PBE+U gives Sr<sub>2</sub>NiF<sub>6</sub> (space group Cmce, no. 64) a total magnetic moment per atom of 0.22 μB per atom. DFT (PBE) gives La<sub>2</sub>MnVO<sub>6</sub> (space group P4/mmm, no. 123) a total magnetic moment per atom of 0.51 μB per atom. PBE+D3(BJ) predicts that HfVS<sub>4</sub> (space group P-3m1, no. 164) (+2% isotropic strain within the (0001) plane) has a total magnetic moment per atom of 0.18 μB per atom. DFT (PBEsol) gives K<sub>2</sub>MnF<sub>4</sub> (space group I4/mmm, no. 139) (+1.5% [110] uniaxial strain) a total magnetic moment per atom of 0.00 μB per atom. DFT (PBEsol) predicts that CeTe (space group Fm-3m, no. 225) (+1.5% isotropic strain within the (001) plane) has a total magnetic moment per atom of 0.49 μB per atom. r2SCAN meta-GGA predicts that Bi<sub>2</sub>Cr<sub>2</sub>Fe<sub>2</sub>O<sub>9</sub> (space group P2<sub>1</sub>/c, no. 14) has a total magnetic moment per atom of 0.00 μB per atom. r2SCAN meta-GGA predicts that Sr<sub>3</sub>V<sub>2</sub>TlO<sub>8</sub> (space group Aem2, no. 39) has a total magnetic moment per atom of 0.02 μB per atom. DFT (PBE) predicts that CrC (space group P-6m2) (on the lattice of WC) has a total magnetic moment per atom of 0.00 μB per atom. DFT (PBEsol) predicts that TiCo (space group P4/nmm, no. 129) has a total magnetic moment per atom of 0.50 μB per atom. DFT (PBEsol) predicts that CoFeNi6 (space group Fm-3m) has a total magnetic moment per atom of 1.01 μB per atom. vdW-DF-cx gives Ag<sub>3</sub>CuCo<sub>2</sub>Sn<sub>2</sub> (space group Pm, no. 6) (at the lattice parameters of Ag<sub>3</sub>CuPd<sub>2</sub>Sn<sub>2</sub>) a total magnetic moment per atom of 0.22 μB per atom. DFT-LDA gives Mg<sub>6</sub>CoNi<sub>2</sub> (space group P2, no. 3) (+2% isotropic strain within the (001) plane) a total magnetic moment per atom of 0.02 μB per atom.